Simulation summary

Formula & Theory & Remark & Rate per path of exchange with a surface atom (25 °C) [s⁻¹] & Rate per path of exchange with a surface atom (100 °C) [s⁻¹] & Rate per path of exchange with a surface atom (250 °C) [s⁻¹] & Rate per path of exchange with a surface atom (400 °C) [s⁻¹] \\
\hline
individual Cu ad-atom on Cu(100) whose topmost layer has one in four atoms replaced by Sn & transition-state theory on r2SCAN+rVV10 & not checked against measurements; the adatom is partly embedded, or the surface buckles under it; probably depends on the cell's size; the added element's arrangement is assumed; the prefactor is assumed, and may be tenfold off & 320000 & 9.3e+06 & 4.4e+08 & 3.7e+09 \\